DFT (r2SCAN) predicts that layered hexagonal Al₀.₇₅Sc₀.₂₅N, held flat, with Si substituted on 6.25% of cation sites and 2.08% of cation sites left vacant for charge compensation (clamped to the wurtzite phase's (0001) plane at -3% biaxial strain, one quasi-random Al32Sc12Si3N48 cell) (remark: not checked against measurements) has an energy referenced to the wurtzite film of 496.6 meV per formula unit.

HSE06 on r²SCAN+rVV10 geometries gives AlN:Mg,Zr (16.7 and 16.7 cat%, respectively), layered hexagonal structure with the layers fixed flat (clamped to the wurtzite phase's (0001) plane at -2% biaxial strain, one quasi-random Al32Mg8Zr8N48 cell) (remark: not checked against measurements) an energy referenced to the wurtzite film of 387.2 meV per formula unit.